Simulation summary

DFT-PBEsol predicts that BaAgN [C2/c] (+1.2% uniaxial strain along [010]) has a volume per atom of 22.0 Å³ per atom. DFT-PBEsol predicts that ZnSiSe [P3m1] (on the lattice of ZnGeSe) has an electronic DOS in a window of about ±0.2 eV centered on the Fermi energy of 0.324 states/eV per atom and a ⟨v_F⟩ of 8.241 10⁵ m/s. DFT-PBEsol predicts that rhombohedral CdMgSeTe [R3m, rhombohedral] has an electron band mass of 0.12 m_e. DFT-r2SCAN gives a sheet of SnGeS4 (on the lattice of SnGeSe4) a theoretical lowest direct band-gap energy E_dir of 1.498 eV. DFT-r2SCAN predicts that trigonal NiPt₂Ti₃Si₃ [P3m1, trigonal] ([112̄0] axis strained uniaxially by +2%) has a lattice parameter a of 4.079 Å, a cell length c of 9.958 Å, a density of 7.730 g/cm3, an avg. NN distance r_NN of 2.454 Å, a shortest bond length from Ni to its first coordination sphere of 2.374 Å and a maximum distance from Ni to its first-shell neighbors of 2.503 Å. DFT-HSE06 predicts that monoclinic La₈As₂Sb₂SeS₃ [C2/m, monoclinic] has a ΔH_f of -1.99 eV/atom. PET-OMat-S (machine-learned potential) predicts that trigonal AlWTiC [P3̄m1, trigonal] (remark: without LO-TO splitting) has a highest Γ-point phonon frequency of 652 cm^-1. DFT-PBEsol predicts that orthorhombic GaNiRhMn [Pmmm, orthorhombic] has a ΔH_f of -0.35 eV/atom. TASK predicts that cubic CoRb₃H₆ [Fm3̄m, cubic] has a median energy of optical transitions of 9.282 eV. r²SCAN+rVV10 predicts that rhombohedral GaTi₂N [R3̄m, rhombohedral] has a volume per atom of 12.8 Å³ per atom. DFT-r2SCAN gives ZnMn2CrO6 [R3] (+1.5% biaxial strain in the (0001) plane, other dimensions held) (remark: doubtful: the cell's symmetry or starting geometry may have kept it from a lower structure) an electronic DOS in a window of about ±0.2 eV centered on the Fermi energy of 0.211 states/eV per atom and a degree of spin polarisation around E_F of 100 %. HSEsol predicts that orthorhombic C₂N₂Te₃ [Pnma, orthorhombic] (+3.6% (100) biaxial strain, out-of-plane dimension fixed) has a theoretical lowest direct band-gap energy E_dir of 2.362 eV.